Simulation summary

Bi3 O8 Os1 (space group P-1, triclinic) by DFT-r2SCAN -> magnitude of m_s(Os) with SOC 0.32 μ_B
MgNi2WO6 (space group R3) by r2SCAN+U -> magnitude of m_s(Ni) with SOC 1.67 μ_B
TaNb2VSe8 (space group R3m) by r2SCAN+rVV10 -> magnitude of m_s(Ta) with SOC 0.31 μ_B, magnitude of m_s(Nb) with SOC 0.52 μ_B, magnitude of m_s(V) with SOC 1.14 μ_B, total spin magnetization with SOC 3.39 μB per formula unit
Co1 Pt1 Zn6 (space group Fmmm, orthorhombic) by DFT-r2SCAN -> magnitude of m_s(Co) with SOC 1.62 μ_B
Co1 Sn2 Sr1 (space group Cmcm, orthorhombic) by DFT-r2SCAN -> magnitude of m_s(Co) with SOC 1.53 μ_B
Ce1 F6 Fr3 (space group C2/m, monoclinic) by r2SCAN+U -> magnitude of m_s(Ce) with SOC 0.93 μ_B, total spin magnetization with SOC 0.99 μB per formula unit
Ag1 O4 Te1 (space group Pca2_1, orthorhombic) by DFT-r2SCAN -> magnitude of m_s(Ag) with SOC 0.37 μ_B
Br4 Cs2 F2 U1 (space group C2/m, monoclinic) by r2SCAN+U -> magnitude of m_s(U) with SOC 1.50 μ_B, total spin magnetization with SOC 1.90 μB per formula unit
Am1 Cl6 Cu1 Fr2 (space group Fm-3m, cubic) by r2SCAN+rVV10 -> magnitude of m_s(Cu) with SOC 0.18 μ_B, magnitude of m_s(Am) with SOC 5.74 μ_B, total spin magnetization with SOC 5.84 μB per formula unit
FeCo2Pt8 (space group C2/m) by DFT-r2SCAN -> magnitude of m_s(Fe) with SOC 3.46 μ_B, magnitude of m_s(Co) with SOC 2.24 μ_B, magnitude of m_s(Pt) with SOC 0.31 μ_B, total spin magnetization with SOC 10.00 μB per formula unit
Bi2 Np1 Te6 Tl3 (space group C2/m, monoclinic) by r2SCAN+rVV10 -> magnitude of m_s(Np) with SOC 3.68 μ_B
Fe1 Hf1 Rh4 Zn2 (space group P4/mmm, tetragonal) by DFT-r2SCAN -> magnitude of m_s(Fe) with SOC 3.43 μ_B, magnitude of m_s(Rh) with SOC 0.35 μ_B, total spin magnetization with SOC 4.39 μB per formula unit